Computed values

Ge6S3Se2Te (C2/m, no. 12)
functional: PET-MAD-S 1.6 (machine-learned potential)
Hill shear modulus: 27.56 GPa
Young's modulus (Voigt–Reuss–Hill average): 66.28 GPa
Poisson's ratio from the Hill-averaged bulk and shear moduli: 0.203
isotropic aggregate VP: 3.867 km s⁻¹
transverse elastic wave velocity in the polycrystal: 2.362 km s⁻¹
Debye temperature derived from elastic moduli: 273.4 K

ZnCs2Cl2Br2 (I4/mmm, no. 139)
functional: WC
Hill shear modulus: 6.92 GPa
Young's modulus (Voigt–Reuss–Hill average): 18.25 GPa
elastic constant C11: 37.17 GPa
elastic constant C12: 11.72 GPa
elastic constant C13: 7.78 GPa

Th3S3H3IBr2 (Cm, no. 8)
functional: rVV10
Hill shear modulus: 19.73 GPa
Young's modulus (Voigt–Reuss–Hill average): 49.91 GPa
Poisson's ratio from the Hill-averaged bulk and shear moduli: 0.265

AlBP2 (Cm)
functional: PET-OMAD-S (machine-learned potential)
Hill shear modulus: 68.71 GPa
Young's modulus (Voigt–Reuss–Hill average): 170.5 GPa
ω_max(Γ) of the simulation cell: 690.6 cm^-1
BP–AlP mixing energy (P63mc endmembers as reference): 241.8 meV/atom
Poisson's ratio from the Hill-averaged bulk and shear moduli: 0.241
empirically estimated Vickers hardness: 10.38 GPa

SrLiAs (P4/nmm, no. 129)
functional: PET-MAD-S 1.6 (machine-learned potential)
Hill shear modulus: 27.66 GPa
Young's modulus (Voigt–Reuss–Hill average): 67.75 GPa
elastic constant C11: 88.59 GPa
elastic constant C12: 17.21 GPa
elastic constant C13: 28.06 GPa
elastic constant C33: 51.94 GPa

Au2Y (I4/mmm, no. 139)
functional: PET-OMAD-S (machine-learned potential)
Hill shear modulus: 43.89 GPa
Young's modulus (Voigt–Reuss–Hill average): 115.9 GPa
elastic constant C11: 134.0 GPa
elastic constant C12: 92.24 GPa
elastic constant C13: 78.00 GPa
elastic constant C33: 213.8 GPa

Ni2CoFe3 (Pmmm, no. 47)
functional: PET-OMat-S (machine-learned potential)
Hill shear modulus: 62.71 GPa
Young's modulus (Voigt–Reuss–Hill average): 166.1 GPa
Poisson's ratio from the Hill-averaged bulk and shear moduli: 0.324
isotropic aggregate VP: 5.331 km s⁻¹
transverse elastic wave velocity in the polycrystal: 2.719 km s⁻¹
Debye temperature derived from elastic moduli: 405.2 K

Pd2AuMg (P4/mmm, no. 123)
functional: PET-OMat-S (machine-learned potential)
Hill shear modulus: 38.35 GPa
Young's modulus (Voigt–Reuss–Hill average): 104.0 GPa
elastic constant C11: 146.2 GPa
elastic constant C12: 93.82 GPa
elastic constant C13: 116.0 GPa
elastic constant C33: 152.1 GPa

KPt2P2 (I4/mmm)
functional: PET-MAD-S 1.6 (machine-learned potential)
Hill shear modulus: 15.08 GPa
Young's modulus (Voigt–Reuss–Hill average): 39.73 GPa
elastic constant C11: 105.9 GPa
elastic constant C12: 8.19 GPa
elastic constant C13: 18.72 GPa
elastic constant C33: 43.62 GPa

barium aluminum sulfide (BaAl2S4) (I422, no. 97)
functional: DFT (PBEsol)
Hill shear modulus: 21.21 GPa
Young's modulus (Voigt–Reuss–Hill average): 53.31 GPa
elastic constant C11: 59.15 GPa
elastic constant C12: 18.87 GPa
elastic constant C13: 19.13 GPa

Cd7S4Se3 (Imm2, no. 44)
functional: Stillinger-Weber (force field)
Hill shear modulus: 36.71 GPa
Young's modulus (Voigt–Reuss–Hill average): 90.87 GPa
Poisson's ratio from the Hill-averaged bulk and shear moduli: 0.237
isotropic aggregate VP: 4.507 km s⁻¹
transverse elastic wave velocity in the polycrystal: 2.644 km s⁻¹
Debye temperature derived from elastic moduli: 294.5 K

perovskite magnesium metagermanate
functional: rigid-ion Morse (force field)
Hill shear modulus: 125.9 GPa
Young's modulus (Voigt–Reuss–Hill average): 317.1 GPa
Poisson's ratio from the Hill-averaged bulk and shear moduli: 0.259
isotropic aggregate VP: 8.693 km s⁻¹
transverse elastic wave velocity in the polycrystal: 4.957 km s⁻¹
Debye temperature derived from elastic moduli: 777.4 K
experimental value: MgGeO3 (ilmenite structure, R-3): longitudinal speed of sound = 7.97 km/s (polycrystal), transverse speed of sound = 4.21 km/s (polycrystal)

ZnMgSeTe (Cc, no. 9)
functional: PET-OMAD-S (machine-learned potential)
Hill shear modulus: 17.51 GPa
Young's modulus (Voigt–Reuss–Hill average): 46.66 GPa
Poisson's ratio from the Hill-averaged bulk and shear moduli: 0.332
isotropic aggregate VP: 3.930 km s⁻¹
transverse elastic wave velocity in the polycrystal: 1.969 km s⁻¹
Debye temperature derived from elastic moduli: 218.6 K

CuGe2P3 (Imm2, no. 44)
functional: PET-OMAD-S (machine-learned potential)
Hill shear modulus: 40.63 GPa
Young's modulus (Voigt–Reuss–Hill average): 105.5 GPa
Poisson's ratio from the Hill-averaged bulk and shear moduli: 0.298
isotropic aggregate VP: 5.666 km s⁻¹
transverse elastic wave velocity in the polycrystal: 3.037 km s⁻¹
Debye temperature derived from elastic moduli: 378.7 K
experimental value: CuGe2P3 (sphalerite, F-43m): Debye temperature = 710 K (calorimetric, high-temperature limit, approximate, from heat capacity at 180-550 K, heat flow calorimetry)

Sc2Hg2Cu2TeS5 (P1, no. 1)
functional: PET-OMAD-S (machine-learned potential)
Hill shear modulus: 11.63 GPa
Young's modulus (Voigt–Reuss–Hill average): 32.81 GPa
Poisson's ratio from the Hill-averaged bulk and shear moduli: 0.410
isotropic aggregate VP: 3.752 km s⁻¹
transverse elastic wave velocity in the polycrystal: 1.462 km s⁻¹
Debye temperature derived from elastic moduli: 173.4 K

Ti6AgAl (P-6m2)
functional: PET-OMat-S (machine-learned potential)
Hill shear modulus: 47.49 GPa
Young's modulus (Voigt–Reuss–Hill average): 123.9 GPa
elastic constant C11: 165.8 GPa
elastic constant C12: 75.70 GPa
elastic constant C13: 71.49 GPa
elastic constant C33: 180.9 GPa

In2Mg6N (Fm-3m, no. 225)
functional: PET-OMat-S (machine-learned potential)
Hill shear modulus: 21.80 GPa
Young's modulus (Voigt–Reuss–Hill average): 56.90 GPa
elastic constant C11: 70.02 GPa
elastic constant C12: 37.91 GPa
elastic constant C44: 26.76 GPa
Poisson's ratio from the Hill-averaged bulk and shear moduli: 0.305

palladium diphosphide (PdP2) (C2/c, no. 15)
functional: DFT (PBEsol)
Hill shear modulus: 62.31 GPa
Young's modulus (Voigt–Reuss–Hill average): 160.0 GPa
Poisson's ratio from the Hill-averaged bulk and shear moduli: 0.284
isotropic aggregate VP: 6.027 km s⁻¹
transverse elastic wave velocity in the polycrystal: 3.311 km s⁻¹

LaBiO4 (C2/c)
functional: SevenNet-l3i5 (machine-learned potential)
Hill shear modulus: 45.09 GPa
Young's modulus (Voigt–Reuss–Hill average): 118.5 GPa
Poisson's ratio from the Hill-averaged bulk and shear moduli: 0.314
isotropic aggregate VP: 4.708 km s⁻¹
transverse elastic wave velocity in the polycrystal: 2.453 km s⁻¹
Debye temperature derived from elastic moduli: 329.8 K

Au2TiMg (P63/mmc, no. 194)
functional: PET-MAD-S 1.6 (machine-learned potential)
Hill shear modulus: 41.78 GPa
Young's modulus (Voigt–Reuss–Hill average): 111.4 GPa
elastic constant C11: 183.4 GPa
elastic constant C12: 79.05 GPa
elastic constant C13: 57.42 GPa
elastic constant C33: 249.7 GPa

ZnRb2F6 (Fm-3m, no. 225)
functional: vdW-DF-cx
Hill shear modulus: 7.09 GPa
Young's modulus (Voigt–Reuss–Hill average): 18.78 GPa
elastic constant C11: 25.39 GPa
elastic constant C12: 14.05 GPa
elastic constant C44: 8.23 GPa
Poisson's ratio from the Hill-averaged bulk and shear moduli: 0.325

Hg7S5Se2 (R3m, no. 160)
functional: DFT (PBEsol)
Hill shear modulus: 15.24 GPa
Young's modulus (Voigt–Reuss–Hill average): 42.00 GPa
elastic constant C11: 83.23 GPa
elastic constant C12: 46.57 GPa
elastic constant C13: 41.58 GPa
elastic constant C33: 89.92 GPa

In2MgP2 (R-3m, no. 166)
functional: PET-OMat-S (machine-learned potential)
Hill shear modulus: 26.17 GPa
Young's modulus (Voigt–Reuss–Hill average): 67.67 GPa
elastic constant C11: 97.43 GPa
elastic constant C12: 34.20 GPa
elastic constant C13: 30.62 GPa
elastic constant C33: 104.0 GPa

ScSrBaSbO6 (F-43m, no. 216)
functional: MACE-MPA-0 (machine-learned potential)
Hill shear modulus: 93.43 GPa
Young's modulus (Voigt–Reuss–Hill average): 229.3 GPa
ω_max(Γ) of the simulation cell: 738.9 cm^-1
Poisson's ratio from the Hill-averaged bulk and shear moduli: 0.227
isotropic aggregate VP: 6.747 km s⁻¹
transverse elastic wave velocity in the polycrystal: 4.009 km s⁻¹

ZnCdRbCsF6 (F-43m, no. 216)
functional: PET-MAD-S 1.6 (machine-learned potential)
Hill shear modulus: 31.69 GPa
Young's modulus (Voigt–Reuss–Hill average): 82.69 GPa
ω_max(Γ) of the simulation cell: 479.9 cm^-1
Rb2CdZnF6–Cs2CdZnF6 mixing energy (Fm-3m endmembers as reference): 2.665 meV/atom
Poisson's ratio from the Hill-averaged bulk and shear moduli: 0.304
isotropic aggregate VP: 4.592 km s⁻¹

Ag3ZrSc2 (P4/mmm, no. 123)
functional: MACE-MPA-0 (machine-learned potential)
Hill shear modulus: 26.19 GPa
Young's modulus (Voigt–Reuss–Hill average): 70.55 GPa
elastic constant C11: 91.90 GPa
elastic constant C12: 66.31 GPa
elastic constant C13: 70.43 GPa
elastic constant C33: 94.85 GPa

CdZn4S2Te3 (R3m)
functional: MACE-MPA-0+D3(BJ) (machine-learned potential)
Hill shear modulus: 17.79 GPa
Young's modulus (Voigt–Reuss–Hill average): 47.89 GPa
elastic constant C11: 80.17 GPa
elastic constant C12: 39.19 GPa
elastic constant C13: 32.16 GPa
elastic constant C33: 100.5 GPa

BeZn3S3Se (R3m)
functional: SevenNet-l3i5 (machine-learned potential)
Hill shear modulus: 29.73 GPa
Young's modulus (Voigt–Reuss–Hill average): 78.30 GPa
elastic constant C11: 110.9 GPa
elastic constant C12: 54.87 GPa
elastic constant C13: 42.92 GPa
elastic constant C33: 138.6 GPa

Al2MoTa3C2 (P3m1, no. 156)
functional: PET-OMAD-S (machine-learned potential)
Hill shear modulus: 118.4 GPa
Young's modulus (Voigt–Reuss–Hill average): 293.0 GPa
elastic constant C11: 321.6 GPa
elastic constant C12: 94.97 GPa
elastic constant C13: 129.3 GPa
elastic constant C33: 325.1 GPa

Co4MgTe2Se3 (P1, no. 1)
functional: PET-OMat-S (machine-learned potential)
Hill shear modulus: 21.51 GPa
Young's modulus (Voigt–Reuss–Hill average): 56.70 GPa
Poisson's ratio from the Hill-averaged bulk and shear moduli: 0.318
isotropic aggregate VP: 3.556 km s⁻¹
transverse elastic wave velocity in the polycrystal: 1.836 km s⁻¹
Debye temperature derived from elastic moduli: 227.1 K

Mg5SSe4 (Immm, no. 71)
functional: MACE-MPA-0 (machine-learned potential)
Hill shear modulus: 43.03 GPa
Young's modulus (Voigt–Reuss–Hill average): 105.2 GPa
Poisson's ratio from the Hill-averaged bulk and shear moduli: 0.223
isotropic aggregate VP: 5.589 km s⁻¹
transverse elastic wave velocity in the polycrystal: 3.339 km s⁻¹
Debye temperature derived from elastic moduli: 404.0 K

AlInSc2N4 (C2/m, no. 12)
functional: DFT (PBEsol)
Hill shear modulus: 129.0 GPa
Young's modulus (Voigt–Reuss–Hill average): 321.0 GPa
Poisson's ratio from the Hill-averaged bulk and shear moduli: 0.244
isotropic aggregate VP: 8.303 km s⁻¹
transverse elastic wave velocity in the polycrystal: 4.833 km s⁻¹